Calculated properties

Calculations on ScCsTe2 in P63/mmc with DFT (r2SCAN) yield a volume of 36.3 Å³/atom. Calculations on SbBSe in R-3m (+4.5% biaxial strain in the (0001) plane, other dimensions held) with hybrid DFT (HSE06) yield a density of states within about 0.2 eV of the Fermi level of 0.111 states/eV per atom. Calculations on CaAg5AlGa in Cmcm with DFT (r2SCAN) yield a formation energy of -0.09 eV/atom. Calculations on TiSnO3 in R-3c with DFT (PBEsol) yield a volume of 11.8 Å³/atom.